First-principles data

When CoPtCuNi (No. 99) is calculated with WC, the DOS near EF (about ±0.2 eV) is 1.015 states/eV per atom, the Fermi-surface average of vF is 2.985 10⁵ m/s, the spin polarization near the Fermi level is -55.32 % and the maximum spin magnetic moment on a single atom is 1.775 μ_B.